W4Cr2CN [P-3m1] was studied in TPSS (remark: doubtful), where its density of states within about 0.2 eV of the Fermi level equals 0.701 states/eV per atom.
Within GGA-PBE, FeNi3B4 [Cm] is found to have a density of states within about 0.2 eV of the Fermi level of 0.370 states/eV per atom, a spin polarisation near the Fermi level of 13.68 % and a largest spin moment on one atom of 0.721 μB.
Within optB86b-vdW, Pb2CGe [R3m] is found to have a density of states within about 0.2 eV of the Fermi level of 0.284 states/eV per atom and a mean Fermi velocity of 5.534 10⁵ m/s.
ZrMoN2 [R-3m] (at 20 GPa) was studied in r²SCAN, where its density of states within about 0.2 eV of the Fermi level equals 0.464 states/eV per atom and its mean Fermi velocity equals 5.277 10⁵ m/s.
FeB-type zirconium monosilicide was studied in optB88-vdW, where its density of states within about 0.2 eV of the Fermi level equals 0.269 states/eV per atom.
Ti₃Cu [Pm3̄n] was studied in rVV10 (remark: doubtful: the average over energy may be far from the value at the Fermi level itself, and can even change the other way), where its density of states within about 0.2 eV of the Fermi level equals 1.367 states/eV per atom.
Within GGA-PBEsol, Sc3TiN4 [Pm-3m] (remark: doubtful) is found to have a density of states within about 0.2 eV of the Fermi level of 0.160 states/eV per atom.
W₂MoCrN₄ [P3̄m1] (uniaxial [112̄0] strain of -0.75%) was studied in GGA-PBEsol (remark: doubtful), where its density of states within about 0.2 eV of the Fermi level equals 0.455 states/eV per atom, its energy relative to the unstrained cell equals 1.052 meV/atom and its uniaxial stress, positive in tension equals -4.481 GPa.
Within GGA-PBE, CuAsTe2 [P-4m2] is found to have a density of states within about 0.2 eV of the Fermi level of 0.294 states/eV per atom and a mean Fermi velocity of 4.042 10⁵ m/s.
HgGe2SnTe5 [P3m1] was studied in DFT-LDA, where its density of states within about 0.2 eV of the Fermi level equals 0.577 states/eV per atom.
Within GGA-PBEsol, TaNbRu₂Co₂ [Imm2] (uniaxial [010] strain of -0.5%) is found to have a density of states within about 0.2 eV of the Fermi level of 1.346 states/eV per atom, an energy relative to the unstrained cell of 0.358 meV/atom and a uniaxial stress, positive in tension of -1.466 GPa.
Within GGA-PBEsol, NbWMo₂ [Pm] (-2% isotropic strain within the (001) plane) is found to have a density of states within about 0.2 eV of the Fermi level of 0.431 states/eV per atom, an energy relative to the unstrained cell of 17.11 meV/atom and a mean in-plane stress, positive in tension of -8.754 GPa.
Within GGA-PBEsol, BaSrNbTiO₆ [P4mm] (+2.4% isotropic strain within the (001) plane) is found to have a density of states within about 0.2 eV of the Fermi level of 0.213 states/eV per atom, an energy relative to the unstrained cell of 16.31 meV/atom and a mean in-plane stress, positive in tension of 8.391 GPa.
Within GGA-PBEsol, Co₃Ni₃Cd₂N₂ [P4mm] is found to have a density of states within about 0.2 eV of the Fermi level of 0.653 states/eV per atom, a spin polarisation near the Fermi level of -26.06 %, a largest spin moment on one atom of 1.011 μB and an energy relative to the Pmmm order of -10.02 meV/atom.
Within PBE+SOC, TaNbFe₄In₂ [R3̄m] (+2.4% isotropic strain within the (0001) plane) (remark: doubtful) is found to have a density of states within about 0.2 eV of the Fermi level of 0.223 states/eV per atom.
Within r²SCAN, ZrV2SSe5 [P3m1] (-3.6% biaxial strain in the (0001) plane, other dimensions held) is found to have a density of states within about 0.2 eV of the Fermi level of 0.381 states/eV per atom, a spin polarisation near the Fermi level of 53.72 % and a largest spin moment on one atom of 1.253 μB.
Within WC, WTi [Imma] (same cell size and shape as WMo) is found to have a density of states within about 0.2 eV of the Fermi level of 1.168 states/eV per atom and a mean Fermi velocity of 3.496 10⁵ m/s.
A freestanding sheet of NbSnSe₄ (same cell size and shape as NbSnS₄) was studied in RPBE, where its density of states within about 0.2 eV of the Fermi level equals 0.446 states/eV per atom.
α-hafnium metal was studied in r²SCAN, where its density of states within about 0.2 eV of the Fermi level equals 0.672 states/eV per atom.
MoIr [Pm-3m] was studied in WC, where its density of states within about 0.2 eV of the Fermi level equals 1.946 states/eV per atom and its mean Fermi velocity equals 3.949 10⁵ m/s.
GaP (gallium monophosphide) [P6₃/mmc] (at 3 gigapascals) was studied in rSCAN, where its density of states within about 0.2 eV of the Fermi level equals 0.068 states/eV per atom.
Within revPBE, GdNi3B [Pm-3m] is found to have a density of states within about 0.2 eV of the Fermi level of 0.942 states/eV per atom, a spin polarisation near the Fermi level of -8.87 % and a largest spin moment on one atom of 7.031 μB.
Within GGA-PBEsol, Ag₃Cu₃Sn₂ [Pm] (+3% (001) biaxial strain, out-of-plane dimension fixed) is found to have a density of states within about 0.2 eV of the Fermi level of 0.298 states/eV per atom and a mean in-plane stress, positive in tension of 5.997 GPa.
Within GGA-PBE, La₃Ag₃Si₂Ge [P6̄] (remark: doubtful) is found to have a density of states within about 0.2 eV of the Fermi level of 0.165 states/eV per atom.
SrCaHfNbO₆ [F4̄3m] was studied in revTPSS, where its density of states within about 0.2 eV of the Fermi level equals 0.218 states/eV per atom.
CuAl3 [P4/mmm] was studied in GGA-PBEsol, where its density of states within about 0.2 eV of the Fermi level equals 0.295 states/eV per atom and its mean Fermi velocity equals 11.12 10⁵ m/s.
Within GGA-PBE, Si3Ge2Sn [P3m1] (+1.2% biaxial strain in the (10-10) plane) is found to have a density of states within about 0.2 eV of the Fermi level of 0.086 states/eV per atom, an energy relative to the unstrained cell of 2.892 meV/atom and a mean in-plane stress, positive in tension of 1.544 GPa.
Within TPSS, Pt₂GeSi [Pmn2₁] (at 10 gigapascals) is found to have a density of states within about 0.2 eV of the Fermi level of 0.223 states/eV per atom.
PbBi [C2/m] (+0.8% isotropic strain within the (001) plane) was studied in r²SCAN (remark: doubtful: it relaxed to a cell whose proportions differ from the given one's by over 8%), where its density of states within about 0.2 eV of the Fermi level equals 0.527 states/eV per atom, its energy relative to the unstrained cell equals 0.765 meV/atom and its mean in-plane stress, positive in tension equals 0.405 GPa.
V2Ir3Cu3 [P-4m2] (at 5 GPa) was studied in BLYP, where its density of states within about 0.2 eV of the Fermi level equals 0.855 states/eV per atom, its spin polarisation near the Fermi level equals 44.58 % and its largest spin moment on one atom equals 0.994 μB.
Within GGA-PBE, YFeO₃ (YFO) [R3̄c] is found to have a density of states within about 0.2 eV of the Fermi level of 0.629 states/eV per atom, a spin polarisation near the Fermi level of -65.42 % and a largest spin moment on one atom of 2.622 μB.
B1 yttrium monoantimonide (at 3 gigapascals) was studied in DFT-LDA, where its density of states within about 0.2 eV of the Fermi level equals 0.148 states/eV per atom.